Calculated properties

| Compound | Case | Theory | Remark | Shortest bond from adsorbate Si to surface Mo [Å] | Shortest bond from adsorbate Si to surface Si [Å] | Shortest bond from adsorbate H to surface Mo [Å] | Cl-Si bond length within the adsorbate [Å] | Si-H bond length within the adsorbate [Å] |
|---|---|---|---|---|---|---|---|---|
| adsorbed SiHCl₂ on the silicon-terminated (110) surface of Mo₃Si already bearing 3.7 N(CH₃)₂ per square nanometer | 1.35 nm² cell | rev-vdW-DF2 | the search may have missed a lower arrangement of the layer | 2.49 | 2.72 | 1.84 | 2.16 | 1.69 |